We ran DFT-r2SCAN on Mg₂₃Ce₆Si (Fm3̄m) and found that its formation energy is -0.13 eV/atom.
We ran DFT-r2SCAN on AuYLa (P4/nmm) and found that its plasma frequency is 3.59 eV, its rms Fermi velocity is 4.02 ×10⁵ m/s, its resistivity times mean free path is 16.0 ×10⁻¹⁶ Ω m², its lowest plasma frequency is 3.27 eV, its highest plasma frequency is 4.17 eV and its resistivity times mean free path along best axis is 12.8 ×10⁻¹⁶ Ω m².
We ran DFT-r2SCAN on Mg2Ni (I4/mcm) and found that its quadrupole coupling size (Ni) is 20.7 MHz and its highest NQR line (Ni) is 10.3 MHz.
We ran DFT-r2SCAN on RbCsSiOSeS (C2/m) and found that its r2SCAN gap without the coupling is 3.61 eV.